Computed values

Crystal & Space group & Case & Theory & Remark & Result \\
\hline
a-InGaZnO$_4$ model prepared by cooling at 3 K/ps & - & O atom (bonded to 2 In and 2 Ga; 2.77 Å from the defect) at interstitial H (charge -1; as a hydroxyl; nearest metals Zn at 2.5 Å, In at 2.6 Å, In at 2.7 Å, In at 2.7 Å and In at 2.7 Å) & r2SCAN & such values missed their lab check; a learned potential made the glass; metals trap two of the electrons, and in HSE06 such forms are almost never as stable as charge +1; includes a lasting rearrangement of the glass & ¹⁷O quadrupolar coupling constant C_Q -1.63 MHz; EFG tensor asymmetry 0.26 \\
rutile (titanium dioxide) & - & $\mathrm{Ir_{Ti}}$ center, charge +1, spin 1, about D2h symmetry, nucleus: Ti with 6 O at 1.88 to 2.05 Å, 3.61 Å from the atom with the most spin, mean of 4 alike & DD-PBE0 on HSE06 geometries & hardly checked against measurements for such a metal & ⁴⁷Ti isotropic hyperfine coupling constant -0.19 MHz; ⁴⁷Ti anisotropic hyperfine coupling b (A∥ = a + 2b) -0.30 MHz \\
reaction Ru(MeCp)2* → Ru(MeCp)* + (MeCp)* on Ru(0001) precovered with 1.3 (MeCp) per nm² & - & 1.59 nm² cell & RPBE//rev-vdW-DF2 & DFT didn't follow the whole path; the reactant is unbound in this method, so this means little & transition-state energy relative to the adsorbed reactant 1.62 eV \\
gallium nitride & - & $\mathrm{Sc_{Ga}}$–$\mathrm{N_{i}}$ complex, charge +1, spin 1, about Cs symmetry, nucleus: Ga with 4 N at 1.92 to 1.96 Å, 4.51 Å from the atom with the most spin, mean of 2 alike & HSE06 & the isotropic part lacks core polarization & A$_{iso}$(⁶⁹Ga) 5.94 MHz; Ga-69 dipolar hyperfine constant A$_{dip}$ (A∥ = A$_{iso}$ + 2A_dip) 0.91 MHz \\
gas-phase protolysis transition state [WCl$_6$···CH$_3$C(O)OH]‡ leading to W(CH$_3$C(O)O)Cl$_5$ + HCl & - & singlet path & ωB97X-D3(BJ) & - & r_H–Cl (forming bond) 1.39 angstrom; MBO(H···Cl) for the bond being formed 0.74 \\
the reaction CH3OH* → CH3* + OH* on Mo(110) precovered with 1.1 PhMe per nm² & - & 1.75 nm² cell & rev-vdW-DF2 & this method missed its lab check on clean surfaces' barriers & transition-state energy relative to the adsorbed reactant 0.93 eV; reverse barrier referenced to the products adsorbed separately 2.91 eV \\
amorphous Ga-Zn oxide (Ga:Zn = 1:2) & - & Zn atom (bonded to 4 O; to 5 O without the defect; 2.65 Å from the defect) at interstitial H (charge -1; as a hydroxyl; nearest metals Zn at 2.4 Å, Zn at 2.6 Å, Zn at 2.6 Å, Zn at 2.6 Å and Zn at 2.7 Å) & r2SCAN & not checked against measurements; a learned potential made the glass; metals trap two of the electrons, and in HSE06 such forms are almost never as stable as charge +1; includes a lasting rearrangement of the glass; without the cell's charged background, about 0.2 eV higher per unit of positive charge; with the core hole its sign may differ & initial-state ΔBE(Zn 1s) vs. the Zn mean in the defect-free film -0.30 eV; Zn 1s binding energy shift in the initial-state approximation, relative to the same atom without the defect 0.28 eV \\
monoclinic hafnium oxide & P2$_1$/c & $\mathrm{N_{O}}$–$\mathrm{Cu_{i}}$ complex, charge +1, spin 1/2, on the O site with 3 Hf at a mean 2.08 Å, about C1 symmetry, nucleus: Hf with 6 O at 2.05 to 2.25 Å, 1 N at 2.10 Å and 1 Cu at 2.52 Å, 2.52 Å from the atom with the most spin & HSE06 & hardly checked against measurements for such a metal; the isotropic part lacks core polarization & ¹⁷⁷Hf principal hyperfine coupling constant (smallest in magnitude) -6.33 MHz; principal component of A(¹⁷⁷Hf) with the second-largest magnitude -6.95 MHz; hafnium-177 hyperfine interaction tensor eigenvalue farthest from zero -7.30 MHz \\
Si (Fd-3m) with S on 3.12% of the Si sites (1.5×10²¹ cm⁻³) & - & periodic array of neutral dopants, at the undoped r2SCAN lattice, no spin-orbit coupling & TASK on r2SCAN geometries & not checked against measurements; its carriers are neither clearly free nor bound & E$_V$(doped) − E$_V$(undoped) with the host cores aligned -0.207 eV; Bloch spectral weight of the VB edge 92 %; S contribution to the valence band maximum 3.2 % \\
O penetration into W(100) & - & 1.2 O atoms/nm², from its most stable site up to 2.15 Å deep to that 2.15 to 4.3 Å deep & BEEF-vdW + harmonic transition-state theory on rescaled rev-vdW-DF2 geometries and vibrations & the same calculation in rev-vdW-DF2 missed its lab check & log₁₀[k(200 °C)/s⁻¹] 7.1; log₁₀[k(300 °C)/s⁻¹] 8.0; log₁₀[k(400 °C)/s⁻¹] 8.7 \\
a-InZnO (In:Zn = 2:1) & - & O atom (bonded to 4 In; 2.83 Å from the defect) at interstitial H (charge +1; as a hydroxyl; nearest metals Zn at 2.4 Å, In at 2.6 Å, In at 2.8 Å, In at 2.8 Å and In at 3.4 Å) & LAK on r2SCAN geometries & such values missed their lab check; a learned potential made the glass; includes a lasting rearrangement of the glass & ¹⁷O quadrupolar coupling constant C_Q 1.96 MHz \\
wurtzite-structure AlN containing 4.17 at.% calcium and 4.17 at.% tin relative to total cations & - & stress-free, one quasi-random Al44Ca2Sn2N48 cell, lowest unconstrained path found for polarization reversal in 48 formula units & LDA & not checked against measurements & barrier height for polarization switching 86.4 meV per formula unit \\
amorphous In-Ga-Zn-O (In:Ga:Zn = 1:2:1) & - & O atom (bonded to 2 Ga and 2 Zn; 3.98 Å from the defect) at an O vacancy holding one H (charge -1; as H on metal; the missing O was bonded to 1 In, 1 Ga and 1 Zn; nearest metals Ga at 1.8 Å, Zn at 2.1 Å, In at 2.6 Å, Zn at 3.0 Å and Ga at 3.2 Å) & LAK on r2SCAN geometries & such values missed their lab check; a learned potential made the glass; it may ionize in a larger cell; metals trap two of the electrons, and in HSE06 such forms are almost never as stable as charge +1 & ¹⁷O quadrupolar coupling constant C_Q -1.70 MHz \\
O-vacancy defect in a-In-Sn-Zn-O of metal composition In:Sn:Zn = 4:1:1 (atomic) & - & mean over sites & HSE06 & a learned potential made the glass; not checked against measurements & lowest single-hop vacancy migration barrier, charge +2 0.64 eV \\
fluorinated m-ZrO$_2$($\bar{1}$11) with 18.0 F/nm² & - & reaction Zr* + 4 F* + Sn(acac)2(g) → Zr vacancy + ZrF3(acac)(g) + SnF(acac)(g) at a top Zr atom (originally bonded to 6 F; already out on the surface, 6.4 Å from its lattice site), in a rebuilt form of the surface, 1.33 nm² cell & r2SCAN+rVV10 & this method missed its lab check on which materials etch; the surface has many rebuilt forms, and lower ones may exist; the surface is metastable, as it has a lower form & overall ΔE per removed atom 2.07 eV \\
the gas-phase reaction Rh(OAc)3 + H2 → RhH(OAc)2 + AcOH & - & - & transition-state theory on ωB97M-V//PBE0-D3(BJ) & not checked against measurements; oxidative addition wasn't searched & decadic logarithm of the rate per molecule (s⁻¹) at T = 200 °C with 100 Pa of the co-reactant -2.5; decadic logarithm of the rate per molecule (s⁻¹) at T = 300 °C with 100 Pa of the co-reactant -1.1; decadic logarithm of the rate per molecule (s⁻¹) at T = 400 °C with 100 Pa of the co-reactant -0.1 \\
hexagonal titanium diboride & P6/mmm & $\mathrm{Sn_{B}}$ center & PBEsol on r2SCAN geometries & not checked against measurements; may not be converged with the cell's size & dissolution energy of Sn with elemental bulk Sn and B as reference states 8.76 eV \\
(111) face of bare nickel & - & ordered monolayer of the phosphonic acid C18H39O3P (R-PO(OH)2 → RPO3* + H2, R = octadecyl), 3.85 molecules per nm², 1 per cell & BEEF-vdW on rev-vdW-DF2 geometries & not checked against measurements; uncertain by about 0.2 μB & coating-induced spin moment change of the ferromagnetic slab 0.6 μB per molecule \\
amorphous In2O3 & - & O atom (bonded to 4 In; 2.85 Å from the defect) at interstitial H (charge -1; as a hydroxyl; nearest metals In at 2.6 Å, In at 2.7 Å, In at 2.7 Å, In at 2.7 Å and In at 2.9 Å) & r2SCAN & not checked against measurements; a learned potential made the glass; it may ionize in a larger cell; metals trap two of the electrons, and in HSE06 such forms are almost never as stable as charge +1; without the cell's charged background, about 0.2 eV higher per unit of positive charge; with the core hole its sign may differ & initial-state ΔBE(O 1s) vs. the O mean in the defect-free film 0.01 eV; O 1s binding energy shift in the initial-state approximation, relative to the same atom without the defect 0.04 eV \\
aluminum nitride & - & $\mathrm{N_{i}}$ center, net spin 2 μB at charge +1 and 1 μB at charge 0 & DD-r2SCAN & such barriers missed their lab check, and real ones can be far lower & classical hole capture barrier at charge 0 from the configuration coordinate diagram 0.49 eV; Marcus barrier for hole capture in charge state 0 0.39 eV \\
bilayer of H-WSTe (Te-W-S from the bottom) on H-WSTe (S-W-Te from the bottom) in AbA BaB stacking & - & sites lettered from the bottom, anions in capitals & rev-vdW-DF2 & not checked against measurements; sensitive to the choice of valence shells & vertical distance between the nearest atomic planes of adjacent layers 3.481 angstrom \\
4H-SiC(000$\bar{1}$) with bilayer-height steps and H termination away from the reaction site & - & reaction BH2* → BH* + H* (decomposition of an adsorbed fragment; the group's H moves to a surface Si atom that is two bonds from its site) at two neighbouring atoms of a step's edge (Si-BH2 and bare Si), 2.62 nm² cell & ωB97M-V//r2SCAN+rVV10 & r2SCAN+rVV10 missed its lab check on barriers; a higher saddle may lie on the way & barrier height 0.65 eV; E$_a$,rev 0.26 eV \\
α-cristobalite SiO2(101) with 4.9 single silanols per nm² & - & reaction O-H* + Pd(acac)2 → O-Pd(acac)* + Hacac (first ligand exchange), 1.63 nm² cell & RPBE//r2SCAN+rVV10 & r2SCAN+rVV10 missed its lab check on barriers & energy barrier relative to the adsorbed reactants 1.06 eV; energy of the transition state with respect to the infinitely separated reactants 1.22 eV; reverse barrier from the adsorbed products 0.21 eV \\
SiO$_2$-covered Si$_3$N$_4$ & - & interstitial Si (charge -2; 5.8 Å into the amorphous Si3N4 from the interface; nearest its centre are Si at 0.0 Å, H at 1.4 Å and N at 1.7 Å) in a stack & PBEsol on HSE06 geometries & atoms' shifts narrowly missed their lab check; one small model of the interface; includes a wider rearrangement of the stack; a bond of the stack has broken & defect-induced Si 2p BE shift in the initial-state approximation (one atom, 3.1 Å from the defect center) -0.98 eV; initial-state N 1s core-electron binding energy shift (ΔCEBE) induced by the defect on one atom lying 3.2 Å from its centre, the lower in value of 2 classes at that radius -1.13 eV; initial-state N 1s BE shift due to the defect for the atom with the higher of 2 distinct values 3.2 Å from its center -0.93 eV; initial-state N 1s core-electron binding energy shift (ΔCEBE) induced by the defect on one atom lying 3.3 Å from its centre, the lower in value of 2 classes at that radius -2.57 eV; initial-state N 1s BE shift due to the defect for the atom with the higher of 2 distinct values 3.3 Å from its center -0.96 eV; defect-induced N 1s BE shift in the initial-state approximation (one atom, 3.4 Å from the defect center) -0.47 eV \\